First-principles data

1. Ru3RhCo2Al6 [Cmmm]: DFT-PBEsol volume 12.7 Å³/atom
2. Ni2GeSi [Pmn21], (010) slab, 10.8 Å thick film: DFT-PBE work function 4.66 eV
3. TiSSe [R3m], sheet, 2-layer stack: PBE+D3(BJ) cleavage energy 0.49 J/m2
4. Ta4SeS, bromine-on-sulfur substitution in a sheet, 1 out of 4: DFT-PBE (remark: doubtful) work function 3.69 eV